Computed values

Task: estimate the HSE06 hybrid DFT result for substitutional N on the O site near the interface of Al2O3 on GaN(0001) (depth 1.8 Å in a-Al2O3 from interface 2 with the N face (000-1) of GaN, site with 3 Al neighbours) (remark: one site in one model; the defect moves or rebonds away from this site; this method missed its lab check; includes rebonding).
Answer: vertical level above valence band of GaN (charge 0 to -1) 2.55 eV, relaxation energy after the vertical transition (charge 0 to -1) 1.42 eV, vertical level above valence band of GaN (charge -1 to 0) 0.41 eV, relaxation energy after the vertical transition (charge -1 to 0) 0.72 eV and mass-weighted displacement ΔQ between the charge states (0/-1) 3.6 amu^½ Å

Q: What does r²SCAN on HSE06 geometries give for the hydrogen interstitial adjacent to gallium at the magnesium position in rocksalt MgO (charge +1, spin 1/2, about C4v symmetry, nucleus: O with 1 Ga at 1.85 Å and 5 Mg at 2.11 to 2.17 Å, 3.55 Å from the atom with the most spin) (remark: this charge is never the stable one)?
A: The quadrupole coupling eQVzz/h of ¹⁷O is -2.84 MHz and the net spin on the atom (in its Voronoi cell) is 0.004 electrons.

Task: estimate the PBE0-D3(BJ) on r²SCAN+rVV10 geometries result for the reaction Ge-O + NH3 → Ge-NH2 + H-O of one molecule with one Ge-O bond in amorphous GeO2 (mean over 3 typical bonds) (remark: barely checked against measurements; a learned potential made the glass; probably about 0.2 eV too low, to judge by coupled cluster on molecules; at some sites the attacked bond doesn't fully break; a higher saddle may lie on the way; includes the molecule's move from another atom, where it may react more easily; at some sites a higher saddle may lie on the way).
Answer: activation barrier (from the molecule's lowest state beside the bond) 2.04 eV

Task: estimate the HSE06 on r²SCAN geometries result for an O atom (bonded to 3 Ga; 3.29 Å from the defect) at an O vacancy (charge +2; the missing O was bonded to 3 Ga; nearest metals Ga at 1.9 Å, Ga at 2.2 Å, Ga at 2.8 Å, Ga at 3.0 Å and Ga at 3.3 Å) in amorphous In-Ga oxide (In:Ga = 1:5) (remark: such values missed their lab check; a learned potential made the glass; includes a lasting rearrangement of the glass).
Answer: quadrupole coupling C_Q of ¹⁷O 5.87 MHz

Q: What does DD-PBE0 on HSE06 geometries give for beryllium at the silicon position adjacent to aluminum at the silicon position in 4H-SiC (space group P63mc) (4H polytype, charge 0, spin 1/2, on the hexagonal site of Si and the quasi-cubic site of Si, about Cs symmetry, nucleus: Si with 4 C at 1.87 to 1.91 Å, 1.87 Å from the atom with the most spin, mean of 2 alike) (remark: the ground state is unsure; may be spin-contaminated; the isotropic part lacks core polarization)?
A: The isotropic ²⁹Si hyperfine coupling a is 17.4 MHz and the axial ²⁹Si hyperfine coupling b (A∥ = a + 2b) is -0.69 MHz.

Q: What does r²SCAN+rVV10 give for the band of the rock of CH2 bonded to C and three Mo (one mode per cell) at the reacting site after the step ZnEt2 → ZnEt* + Et* on bare Mo(110) (1.1 nm² cell) (remark: not checked against measurements; the product may have lower forms)?
A: The infrared intensity (per cell, field normal to the surface) is 0.0 km/mol.

Task: estimate the r²SCAN on HSE06 geometries result for Ca on Ga's site in β-Ga2O3 (space group C2/m) (charge 0, spin 1/2, on the Ga site with 6 O at a mean 2.00 Å, about C1 symmetry, nucleus: Ca with 6 O at 2.14 to 2.32 Å, part of the defect, 2.32 Å from the atom with the most spin).
Answer: quadrupole coupling eQVzz/h of ⁴³Ca -3.71 MHz and net spin on the atom (in its Voronoi cell) -0.003 electrons

Q: What does rev-vdW-DF2 give for subsurface O interstitial at the Sc-terminated ScSi(010) surface (with c < a < b, 1.7 oxygen atoms per square nanometre, lowest-energy site up to 2.15 Å beneath the surface) (remark: run without spin, though it may be magnetic)?
A: The height of O above the clean surface's top atoms is -2.14 Å, the distance from O to the nearest Si is 1.72 Å, the distance from O to the nearest Sc is 2.09 Å and the Bader charge of O is -1.55 e.

Q: What does ωB97X-D3(BJ) give for the gas-phase protolysis Sc(Me-amd)3 + HI → Sc(Me-amd)2I + HMe-amd (HMe-amd: N,N'-dimethylacetamidine, Me-amd: N,N'-dimethylacetamidinate)?
A: The Sc-N distance (reacting bond in the first reactant) is 2.18 Å, the Sc-N Mayer bond order (reacting bond in the first reactant) is 0.99, the Hirshfeld charge on the Sc in the first reactant is 0.50 e, the H-I distance (reacting bond in the second reactant) is 1.61 Å and the H-I Mayer bond order (reacting bond in the second reactant) is 0.99.

Q: What does ωB97M-V//ωB97X-D3(BJ) give for the gas-phase ligand exchange Ni(tmeda)Cl2 + AlI3 → Ni(tmeda)ClI + AlClI2 (tmeda: tetramethylethylenediamine) (remark: not checked against measurements)?
A: The reaction enthalpy at 298 K is -27.5 kJ/mol, the Gibbs energy of reaction at 100 °C and 1 bar is -31.9 kJ/mol, the Gibbs energy of reaction at 200 °C and 1 bar is -33.0 kJ/mol, the Gibbs energy of reaction at 300 °C and 1 bar is -34.2 kJ/mol and the Gibbs energy of reaction at 400 °C and 1 bar is -35.3 kJ/mol.

Q: What does DFT (PBEsol) give for the band of the bend of OH bonded to Si (mixed with the Si-O stretch of OH bonded to Si; motion of the slab's own bonds; the higher in wavenumber of 2 such; 4 modes per cell) on hydroxylated α-cristobalite SiO2(101) (single silanols, 4.9 OH/nm²) (computational cell 1.6 nm² in area) (remark: not checked against measurements)?
A: The infrared intensity (per cell, field normal to the surface) is 46 km/mol.

Task: estimate the rev-vdW-DF2 result for the reaction CH2NH* → CH2* + NH* on Al-terminated D0₂₃-ZrAl3(110).
Answer: C-N distance in the transition state (breaking bond) 2.07 Å, magnitude of the transition state's imaginary frequency (rigid slab) 420 cm-1, net Bader charge on the adsorbate in the transition state -1.87 e and zero-point correction to the forward barrier -0.13 eV

Task: estimate the rev-vdW-DF2 result for the Langmuir–Hinshelwood step Ni(tmeda)Cl2* + AlCl3* → Ni(tmeda)Cl* + AlCl4* on Al-terminated NiAl(100) (tmeda: tetramethylethylenediamine) (remark: this method missed its lab check).
Answer: activation barrier from the separately adsorbed reactants 0.24 eV

Q: What does optB88-vdW//rev-vdW-DF2 give for the CH3CNCH3* → CH3NCCH2* + H* step on the (001) face of Al/Cu-terminated η2-CuAl, indexed with b < c < a (remark: not checked against measurements)?
A: The reaction energy (each species adsorbed separately) is 0.04 eV.

Q: What does r2SCAN meta-GGA give for HfO2:Y (Pca2₁, 6.25% cation-site substitution, 1.56% of O sites vacant for charge balance) ((001) film with ε_xx = ε_yy = 0% in the film plane, one Hf30Y2O63 SQS supercell, all polar units switched together via the tetragonal phase) (remark: the same calculation in r2SCAN+rVV10 missed its lab check; the tetragonal structure is no minimum here, so the path may pass by others; real films switch at far lower fields)?
A: The intrinsic coercive field from the path's steepest slope (forward) is 14.5 MV/cm and the intrinsic coercive field from the path's steepest slope (backward) is 12.6 MV/cm.

Task: estimate the r2SCAN meta-GGA result for P replacing one Si atom near the interface of the HfO2/Si(001) stack after H addition (interface 1 (HfO2 on the upper Si(001) face), 8.5 Å into the Si) (remark: one site in one model; the passivant doesn't stay bonded at the defect; not checked against measurements).
Answer: binding energy (positive if bound) relative to a free H atom (Fermi level at the VBM of Si) 0.90 eV, binding energy (positive if bound) relative to a free H atom (Fermi level at mid-gap of Si) 1.20 eV and binding energy (positive if bound) relative to a free H atom (Fermi level at the CBM of Si) 1.58 eV